Computed values

Compound, Symmetry, Case, Theory, Result
MgPd3Cu2, P-3m1, "(10-10) biaxial strain, ε = +4.5%", r²SCAN, reflectance R at λ = 589 nm 59.55 %; n(589 nm) 2.340; extinction coefficient at 589 nm 3.462; extinction coefficient at 193 nm 1.379
HfZrI4Cl2, C2, +2% biaxial strain in the (001) plane, rev-vdW-DF2, reflectance R at λ = 589 nm 14.10 %; n(589 nm) 2.200; extinction coefficient at 589 nm 0.070; n(193 nm) 2.212; extinction coefficient at 193 nm 1.191
Ta3Au5, P4/mmm, -, r²SCAN, reflectance R at λ = 589 nm 53.24 %; n(589 nm) 3.773; extinction coefficient at 589 nm 3.081; n(193 nm) 1.561; extinction coefficient at 193 nm 2.176
wurtzstannite Cu2ZnSnSe4, -, -, PBEsol, reflectance R at λ = 589 nm 32.30 %; n(589 nm) 3.333; extinction coefficient at 589 nm 0.958; n(193 nm) 1.782; extinction coefficient at 193 nm 2.209